Simulation summary

Co2PdPt3Ni2 [Amm2, #38] was studied in PET-OMat-S (machine-learned potential), where its formation energy from the elements equals -0.07 eV per atom.